Computed values

When Cu2RhTi (I4/mmm, tetragonal) (uniaxial [100] strain of +3%, laterally clamped) is calculated with LDA (VWN), the computed band gap is 0.00 eV.

When Pb2TiSrO6 (P4mm, tetragonal) is calculated with HSEsol, the computed band gap is 1.67 eV.